Calculated properties

Ni4InSb (11-20) surface (P-6m2, No. 187), 6.4 Å slab by LDA -> work function Φ 4.80 eV
ZrTi2C3 (P-3m1), (10-10) surface, 11.0 Å film by r2SCAN -> work function Φ 3.98 eV
RuCoSi2 (100) surface (P21, No. 4), 13.7 Å slab by PBE -> work function Φ 4.30 eV
vanadium dioxide (VO2), slab cut parallel to the (100) plane, about 9 Å thick, with selenium in place of the outermost oxygen by PBEsol -> work function Φ 5.22 eV
FePdSi2 (001) surface (P21, No. 4), 14.0 Å slab by PBE (remark: doubtful) -> work function Φ 4.62 eV
TiH2, (111) film, about 10 Å thick, with Br for the outermost H by LDA -> work function Φ 3.68 eV
rock salt scandium phosphide (001) surface, 10.6 Å slab by r2SCAN -> work function Φ 4.37 eV
L10 iron platinum (110) surface (P4/mmm, No. 123), 5.7 Å slab by PBEsol -> work function Φ 5.11 eV
tantalum monoboride (TaB) (Cmcm, No. 63), (001) slab, 9.4 Å slab by r2SCAN -> work function Φ 3.58 eV; vs measured: TaB (Cmcm): work function 2.89 eV
Sb2SeTe2, arsenic dopant on a selenium site (As_Se) (6-fold site) in a sheet, site fraction 1/4 by PBE+D3(BJ) (remark: doubtful) -> work function Φ 4.79 eV
ZrSiC2 (11-20) surface (R3m, No. 160), 5.0 Å slab by PBE -> work function Φ 3.57 eV
Mn3Ir (0001) surface (P63/mmc, No. 194), 5.9 Å slab by r2SCAN (remark: doubtful) -> work function Φ 5.05 eV
Fe3C, (100) film, about 8 Å thick by PW91 -> work function Φ 4.19 eV
SnCuO2 (P4mm), sheet, 3 layers by LDA (remark: doubtful) -> work function Φ 5.40 eV
titanium monosilicide (TiSi), slab cut parallel to the (010) plane, about 8 Å thick, with tantalum in place of the outermost titanium by PW91 -> work function Φ 3.96 eV
KFe2As2 (I4/mmm), (101) surface, 7.2 Å film by PBE -> work function Φ 3.93 eV
Ta4InTe4Se4 (001) surface (F-43m, No. 216), 11.2 Å slab by PBEsol -> work function Φ 4.63 eV
VCrBr6, free-standing 2D crystal by MS2 -> work function Φ 5.90 eV
BaMn2Sb2 (101) surface (I4/mmm, No. 139), 8.4 Å slab by PBE (remark: not the ground state; doubtful) -> work function Φ 3.17 eV
InSb, (110) film, about 9 Å thick, with N for the outermost Sb by PBE -> work function Φ 4.46 eV
IrNi2Au (110) surface (Pmmm, No. 47), 4.3 Å slab by PBE -> work function Φ 5.20 eV
WMoSi4 (Cmme), (110) surface, 3.9 Å film by PBE -> work function Φ 4.87 eV
C14 HfAl2 (P63/mmc), (10-10) surface, 4.5 Å film by PBE -> work function Φ 3.86 eV
Nb3Te4 (0001) surface (P63/m, No. 176), 3.6 Å slab by PBE -> work function Φ 4.32 eV
fcc lanthanum (001) surface (Fm-3m, No. 225), 15.4 Å slab by r2SCAN -> work function Φ 2.69 eV; vs measured: La (α, hexagonal, P63/mmc): work function 3.5 eV
zirconium monosulfide (ZrS) (P63/mmc, No. 194), (10-10) slab, 8.7 Å slab by r2SCAN -> work function Φ 3.38 eV
Al2Cu (110) surface (Pmmm, No. 47), 8.7 Å slab by PBEsol -> work function Φ 4.31 eV
C40 niobium disilicide (0001) surface, 6.6 Å slab by PW91 -> work function Φ 4.10 eV; vs measured: NbSi2 (P6222): work function 4.2 eV
PtNiGeSi (010) surface (Pmc21, No. 26), 17.7 Å slab by PBE -> work function Φ 4.68 eV
CoNiSi4 (P4/mmm), (101) surface, 12.4 Å film by LDA -> work function Φ 5.05 eV
arsenopyrite-type RuSbTe (001) surface (P21/c, No. 14), 6.1 Å slab by r2SCAN -> work function Φ 4.73 eV
HfTaNbC3 (010) surface (Imm2, No. 44), 9.0 Å slab by r2SCAN+SOC -> work function Φ 3.43 eV